MoCl4 adsorbed on the Si-terminated Mo3Si(110) surface pre-covered by 5.9 I nm⁻², surface cell area 1.35 nm² | optB88-vdW//rev-vdW-DF2 (remark: the same calculation in rev-vdW-DF2 missed its lab check on clean surfaces) | energy of adsorption (negative = exothermic): -0.51 eV
InMe3 adsorbed on GaAs(100)-(2×2), ending in As dimers with one H each, coverage 0.78 per nm², intact | ωB97M-V//r2SCAN+rVV10 (remark: not checked against measurements; at best metastable, as a reacted form is lower in r2SCAN+rVV10) | adsorption energy, defined as E(adsorbate/surface) − E(surface) − E(free adsorbate): -0.91 eV
CH3 adsorbed on Mo(321) precovered with 9.0 CO per nm², 1.11 nm² cell | rev-vdW-DF2 (remark: this method missed its lab check on clean surfaces; the layer has a lower arrangement that the search missed; the search may have missed a lower arrangement of the layer) | energy of adsorption (negative = exothermic): -2.36 eV
BCl3 on AlN(0001) where there are three F to every four outermost Al atoms, non-dissociative adsorption, θ = 1.00 nm⁻² | RPBE-D3//r2SCAN+rVV10 (remark: not checked against measurements; the slab has an unscreened polarization field; a bond of the surface opens) | adsorption energy, defined as E(adsorbate/surface) − E(surface) − E(free adsorbate): -1.70 eV
SiH2I2 adsorbed on the CH2CHCH2-precovered (1.7 nm⁻²), Ni/Si-terminated NiSi(111) surface, surface cell area 1.16 nm² | r2SCAN+rVV10//rev-vdW-DF2 (remark: the same calculation in rev-vdW-DF2 missed its lab check on clean surfaces; an adsorbed state may be short-lived; it may split as it lands) | energy of adsorption (negative = exothermic): -0.67 eV
PF3-precovered Ir(111) (2.9 PF3 per nm²) with adsorbed H2O, surface cell area 1.03 nm² | rev-vdW-DF2 (remark: this method missed its lab check on clean surfaces) | energy of adsorption (negative = exothermic): -0.55 eV | change in adsorbate binding energy from the clean surface (positive = weakened, negative = strengthened): -0.02 eV
RuO4 adsorbed on bare hexagonal La2O3(0001), non-dissociative adsorption, θ = 0.83 nm⁻² | RPBE-D3//r2SCAN+rVV10 (remark: not checked against measurements) | adsorption energy, defined as E(adsorbate/surface) − E(surface) − E(free adsorbate): -0.69 eV
adsorbed CH3 on Me-amd-precovered (3.2 nm⁻²) Co/Si-terminated CoSi(100), 1.56 nm² cell, Me-amd: N,N'-dimethylacetamidinate | rev-vdW-DF2 (remark: this method missed its lab check on clean surfaces; the layer has a lower arrangement that the search missed) | energy of adsorption (negative = exothermic): -2.06 eV